{"compound": "L10 CuNi", "system": "(110)-oriented surface, 13.8 Å thick film", "method": "GGA-PBEsol", "remark": "doubtful: it includes the strain energy of another functional's geometry", "surface energy [J/m2]": 2.26}
{"compound": "geversite (PtSb₂)", "system": "(111)-oriented surface, 7.5 Å thick film", "method": "PET-OMat-S (machine-learned potential)", "remark": "doubtful: the cell's symmetry or starting geometry may have kept it from a lower structure", "surface energy [J/m2]": 1.02}
{"compound": "TiK₂F₆", "space_group": "P3̄m1, No. 164", "system": "(101̄0)-oriented surface, 15.1 Å thick film", "method": "GGA-PBE", "surface energy [J/m2]": 0.17}
{"compound": "B20 MnSi", "space_group": "P213", "system": "(001) surface, 6.8 Å film", "method": "SevenNet-0 (machine-learned potential)", "surface energy [J/m2]": 1.84}
{"compound": "Ni₄ZrAs₂", "space_group": "P4₂/mnm, No. 136", "system": "(001)-oriented surface, 7.4 Å thick film", "method": "SevenNet-0 (machine-learned potential)", "surface energy [J/m2]": 1.31}
{"compound": "Ru", "space_group": "Fm-3m", "system": "(111) surface, 6.5 Å film", "method": "CHGNet 0.3.0 (machine-learned potential)", "surface energy [J/m2]": 1.73}
{"compound": "Co2NiCu", "space_group": "I4/mmm", "system": "(100) surface, 6.9 Å film", "method": "WC", "remark": "doubtful: it includes the strain energy of another functional's geometry", "surface energy [J/m2]": 2.49}
{"compound": "WTa", "space_group": "Cmmm, No. 65", "system": "(010)-oriented surface, 6.9 Å thick film", "method": "PET-OMAD-S (machine-learned potential)", "surface energy [J/m2]": 3.02}
{"compound": "WAlN2", "space_group": "P3m1", "system": "(11-20) surface, 9.0 Å film", "method": "PET-OMat-S (machine-learned potential)", "surface energy [J/m2]": 1.52}
{"compound": "Ta₂O₅", "space_group": "Cmmm, No. 65", "system": "(010)-oriented surface, 13.0 Å thick film", "method": "PET-OMAD-S (machine-learned potential)", "surface energy [J/m2]": 0.76}
{"compound": "MoTiN₂", "space_group": "P6̄m2, No. 187", "system": "(112̄0)-oriented surface, 5.7 Å thick film", "method": "GGA-PBEsol", "surface energy [J/m2]": 2.47}
{"compound": "MoB₄", "space_group": "Immm, No. 71", "system": "(110)-oriented surface, 10.1 Å thick film", "method": "MACE-MPA-0 (machine-learned potential)", "surface energy [J/m2]": 2.15}
{"compound": "Ge5Si3C2", "space_group": "R3m", "system": "(11-20) surface, 7.2 Å film", "method": "GGA-PBEsol", "surface energy [J/m2]": 0.77}
{"compound": "ordered Ga₀.₅Al₀.₅N", "space_group": "P3m1, No. 156", "system": "(112̄0)-oriented surface, 6.3 Å thick film", "method": "GGA-PBEsol", "remark": "doubtful: it includes the strain energy of another functional's geometry", "surface energy [J/m2]": 2.12}
{"compound": "ZrOS", "space_group": "P2₁3, No. 198", "system": "(001)-oriented surface, 11.3 Å thick film", "method": "DFT-LDA", "surface energy [J/m2]": 1.74}
{"compound": "NbYSi₄", "space_group": "Amm2, No. 38", "system": "(010)-oriented surface, 5.5 Å thick film", "method": "GGA-PBE", "surface energy [J/m2]": 1.64}